Calculated properties

When Ti3OsIr (P4mm) is calculated with DFT-r2SCAN, the theoretical density is 11.65 g/cm^3, the formation energy ΔE$_{cp}$ relative to the most competing phases is 14 meV per atom, the cohesive energy of the solid is 6.64 eV/atom and the total density of states (TDOS) at E$_F$ is 0.32 per eV per atom.